When As as a dilute alloying solute in tetragonal Mg2 Pt1 (I4/mcm, no. 140) is calculated with r²SCAN (remark: it replaces Pt; with a chemical potential of -1.69 eV for the replaced atom), the ΔH_sol (elemental solute reference) is 0.02 eV.